Formula; System; Functional; Remark; Bond dissociation enthalpy at 298 K [kJ/mol]
gas-phase reaction AlCl2(NC4H8) → AlCl2 + NC4H8; NC4H8: pyrrolidino; r2SCAN-D4//PBE0-D3(BJ); not checked against measurements; 352.1
the gas-phase reaction GeCl4(NH2Me) → GeCl4 + MeNH2; -; r2SCAN-D4//PBE0-D3(BJ); not checked against measurements; 35.2